DFT results

a free-standing (111) slab of monoclinic (P21/c) ZrO$_{2}$ with 6 cation layers (bare, doped with 2 Al for Zr and 1 O vacancy per 49 Å² cell, dopants in the outermost cation layer) was studied in r2SCAN+rVV10 (remark: this method missed its lab check), where its dopant segregation energy referenced to the central layers of the film (negative values favour segregation) equals -0.911 eV per Al.
a free-standing (111) slab of monoclinic (P21/c) HfO$_{2}$ with 6 cation layers (bare, doped with 1 Al for Hf and 1 interstitial H per 49 Å² cell, dopants in the second cation layer) was studied in one-shot HSE06 on r2SCAN+rVV10 orbitals and geometries (remark: the same calculation in r2SCAN+rVV10 missed its lab check), where its dopant segregation energy referenced to the central layers of the film (negative values favour segregation) equals -0.298 eV per Al.